crystal & symmetry & theory & remark & E_f [eV per atom] \\
\hline
HfNiGeSi & Pm, monoclinic & SCAN & doubtful: it includes the strain energy of another functional's geometry & -0.3 \\